Calculated properties

Formula; Space group; Case; Method; Result
MnRh; Pm-3m, #221; biaxial ε∥ = +0.8%, (110) plane; CHGNet 0.3.0 (machine-learned potential); "strain energy 0.903 meV per atom; mean in-plane stress σ∥ (positive = tensile) 1.150 GPa"
P-Ti3AlC; -; -; GAM; cell volume per atom 14 Å³/atom